First-principles data

Within r²SCAN+rVV10, ZnBe4Se5 (Cmc21, #36) is found to have a shear modulus of elasticity of 49 GPa and a Young modulus of 122 GPa.

Mg2Ir (I4/mmm, #139) was studied in DFT-r2SCAN, where its shear modulus of elasticity equals 55 GPa and its Young modulus equals 136 GPa.